DFT results

1. the second intermediate in the aqueous cleavage of the W-O bond of WO2(OH)-OWO2OH (a cluster model of WO3) by H2PO4⁻, 3 further explicit waters, etchant at 1 mol/L, a path on which the metal first binds the new group; at this point: with the bond whole and a new group other than water on the metal: ωB97M-V/SMD//B3LYP-D4 W-O WBO (bond to leaving group) 0.86, IAO charge on the central W atom 2.05 e, IAO atomic charge on the departing O atom -0.81 e